Calculated properties

With r2SCAN+rVV10, we obtain for Cs3LaBi2 (Ibam, orthorhombic) a volume of 54.1 Å^3/atom. Calculations on KMgInSb2 (P2/m, monoclinic) with HSEsol yield a calculated smallest direct band-gap energy Eg,dir of 0.78 eV, a crystal density of 4.34 g/cm³ and an E_compound − E_competing phases of 9 meV per atom.